First-principles data

We ran GLLB-SC on PdPtSe2S2 (Pc) and found that its directional harmonic mean hole mass ⟨1/m_h*⟩⁻¹ is 0.696 m0. We ran DFT (LDA) on SnAl2O5 (Cmcm) (remark: doubtful) and found that its directional harmonic mean hole mass ⟨1/m_h*⟩⁻¹ is 2.538 m0. When Cu3Ag2NaCl6 (P31m) is calculated with DFT-PBEsol, the directional harmonic mean hole mass ⟨1/m_h*⟩⁻¹ is 0.929 m0 and the enthalpy of mixing ΔH_mix from the P3m1 end members AgCuCl2 and NaCuCl2 is -5.996 meV atom⁻¹. We ran r2SCAN+D4 on Sb4Se3Te2S (Cm) (remark: doubtful: the gap is so narrow that the bands may be inverted) and found that its directional harmonic mean hole mass ⟨1/m_h*⟩⁻¹ is 0.423 m0. When Ga2FeF9 (P-3m1) is calculated with DFT-PBE (remark: doubtful), the directional harmonic mean hole mass ⟨1/m_h*⟩⁻¹ is 1.498 m0. We ran rev-vdW-DF2 on a sheet of PbHgTe2 (P3m1) (1 layer) and found that its directional harmonic mean hole mass ⟨1/m_h*⟩⁻¹ is 0.093 m0. When H4NiPdS2O10 (P-1) is calculated with DFT-PBE (remark: doubtful), the directional harmonic mean hole mass ⟨1/m_h*⟩⁻¹ is 3.164 m0. We ran DFT-PBE on TiHf2Pb3O9 (Cm) (remark: doubtful) and found that its directional harmonic mean hole mass ⟨1/m_h*⟩⁻¹ is 0.737 m0. We ran DFT-PBEsol on ordered Na0.5Li0.5S (C2/m) (remark: doubtful) and found that its directional harmonic mean hole mass ⟨1/m_h*⟩⁻¹ is 1.278 m0. We ran DFT-PBEsol on InNa5Se4 (P2_1/m) and found that its directional harmonic mean hole mass ⟨1/m_h*⟩⁻¹ is 0.462 m0. When ordered Sn0.5Ge0.5F2 (C222_1) is calculated with DFT-PBEsol, the directional harmonic mean hole mass ⟨1/m_h*⟩⁻¹ is 1.764 m0 and the enthalpy of mixing ΔH_mix from the P41212 end members SnF2 and GeF2 is -1.146 meV atom⁻¹. When ordered Mg0.75Zn0.25Te0.875Se0.125 (Imm2) is calculated with optB88-vdW, the directional harmonic mean hole mass ⟨1/m_h*⟩⁻¹ is 0.521 m0. We ran PBE+D3(BJ) on FeOCl-type ZrNBr and found that its directional harmonic mean hole mass ⟨1/m_h*⟩⁻¹ is 0.710 m0. We ran DFT (LDA) on Na3BSeS2 (C2/c) (remark: doubtful) and found that its directional harmonic mean hole mass ⟨1/m_h*⟩⁻¹ is 1.493 m0. When TaLuLaAsO8 (Cm) is calculated with DFT-PBEsol (remark: doubtful), the directional harmonic mean hole mass ⟨1/m_h*⟩⁻¹ is 3.528 m0. When Cd4ZnTe5 (Imm2) is calculated with DFT (LDA), the directional harmonic mean hole mass ⟨1/m_h*⟩⁻¹ is 0.132 m0.